{"formula": "initially bare Si(100), with buckled dimers (p(2×2)), then modified (added Br: 13.5 per nm²)", "case": "recoil ejection of Br from the surface, kick along the outward normal to the Br atom, which has 1 Br-Si bond to the surface and is outermost, 1.18 nm² cell at 0 K", "xc": "DFT (r2SCAN)", "remark": "Bader's method divides the host's own bonds unreliably", "mean Bader charge on the bonded Si neighbors before the kick [e]": 1.90}